DFT results

SrCaCu4S4 (P-3m1) by DD-r²SCANH with spin-orbit coupling => offset of the lowest direct gap above the band gap computed with DD-r²SCANH 0.00 eV
La2GaAlO6 (R-3) by DD-r²SCANH with spin-orbit coupling => offset of the lowest direct gap above the band gap computed with DD-r²SCANH 0.05 eV
Ba2AuO2Cl (R-3m) by DD-r²SCANH with spin-orbit coupling => offset of the lowest direct gap above the band gap computed with DD-r²SCANH 0.00 eV
ZnBeSi2O6 (C222) by DD-r²SCANH with spin-orbit coupling => offset of the lowest direct gap above the band gap computed with DD-r²SCANH 0.43 eV
Ba2SiS4 (Pnma) by DD-r²SCANH with spin-orbit coupling => offset of the lowest direct gap above the band gap computed with DD-r²SCANH 0.02 eV
Li2MgSiO4 (I-4) by DD-r²SCANH => offset of the lowest direct gap above the band gap computed with DD-r²SCANH 0.53 eV
BaSrPdH4 (Pnma) by DD-r²SCANH with spin-orbit coupling => offset of the lowest direct gap above the band gap computed with DD-r²SCANH 0.14 eV
Be2B2O5 (Ima2) by DD-r²SCANH => offset of the lowest direct gap above the band gap computed with DD-r²SCANH 0.03 eV
MgCN2 (R-3m) by DD-r²SCANH => offset of the lowest direct gap above the band gap computed with DD-r²SCANH 0.70 eV
monazite-type CaSO4 by DD-r²SCANH => offset of the lowest direct gap above the band gap computed with DD-r²SCANH 0.00 eV
zircon-type LuAsO4 by DD-r²SCANH with spin-orbit coupling => offset of the lowest direct gap above the band gap computed with DD-r²SCANH 0.00 eV
Cs2TiF6 (Fm-3m) by DD-r²SCANH with spin-orbit coupling => offset of the lowest direct gap above the band gap computed with DD-r²SCANH 0.03 eV
CaAlBO4 (Pnma) by DD-r²SCANH => offset of the lowest direct gap above the band gap computed with DD-r²SCANH 0.26 eV
Au4I3Cl (Pmm2) by DD-r²SCANH with spin-orbit coupling => offset of the lowest direct gap above the band gap computed with DD-r²SCANH 0.56 eV
Cs2NaInH6 (Fm-3m) by DD-r²SCANH with spin-orbit coupling => offset of the lowest direct gap above the band gap computed with DD-r²SCANH 0.44 eV
TlAlMo2O8 (P-3m1) by DD-r²SCANH with spin-orbit coupling => offset of the lowest direct gap above the band gap computed with DD-r²SCANH 0.08 eV
LiY2CuTe4 (P3m1) by DD-r²SCANH with spin-orbit coupling => offset of the lowest direct gap above the band gap computed with DD-r²SCANH 0.78 eV
RbInH2 (I41/amd) by DD-r²SCANH with spin-orbit coupling => offset of the lowest direct gap above the band gap computed with DD-r²SCANH 0.00 eV
Be2AlSi2O7F (P312) by DD-r²SCANH => offset of the lowest direct gap above the band gap computed with DD-r²SCANH 0.06 eV
RuIn3 (P42/mnm) by DD-r²SCANH with spin-orbit coupling => offset of the lowest direct gap above the band gap computed with DD-r²SCANH 0.43 eV
La2CdGeO6 (R-3) by DD-r²SCANH with spin-orbit coupling => offset of the lowest direct gap above the band gap computed with DD-r²SCANH 0.02 eV
LiLuO2 (Pnma) by DD-r²SCANH with spin-orbit coupling => offset of the lowest direct gap above the band gap computed with DD-r²SCANH 0.00 eV
ilmenite-type ZnTiO3 (R-3) by DD-r²SCANH with spin-orbit coupling => offset of the lowest direct gap above the band gap computed with DD-r²SCANH 0.02 eV
CsMgBr3 (Pm-3m) by DD-r²SCANH with spin-orbit coupling => offset of the lowest direct gap above the band gap computed with DD-r²SCANH 0.24 eV
NaCuC2 (P4/mmm) by DD-r²SCANH with spin-orbit coupling => offset of the lowest direct gap above the band gap computed with DD-r²SCANH 0.14 eV
CaGeF6 (Pna21) by DD-r²SCANH with spin-orbit coupling => offset of the lowest direct gap above the band gap computed with DD-r²SCANH 0.00 eV
CaBeO2 (P3121) by DD-r²SCANH => offset of the lowest direct gap above the band gap computed with DD-r²SCANH 0.20 eV
Pb2HfTiO6 (R3m) by DD-r²SCANH with spin-orbit coupling => offset of the lowest direct gap above the band gap computed with DD-r²SCANH 0.00 eV
LiCdI3 (P-3m1) by DD-r²SCANH with spin-orbit coupling => offset of the lowest direct gap above the band gap computed with DD-r²SCANH 0.21 eV
La2LuCl9 (P63) by DD-r²SCANH with spin-orbit coupling => offset of the lowest direct gap above the band gap computed with DD-r²SCANH 0.05 eV
Li3SbS4 (Pmn21) by DD-r²SCANH with spin-orbit coupling => offset of the lowest direct gap above the band gap computed with DD-r²SCANH 0.08 eV
PTeO3F3 (P41) by DD-r²SCANH with spin-orbit coupling => offset of the lowest direct gap above the band gap computed with DD-r²SCANH 0.06 eV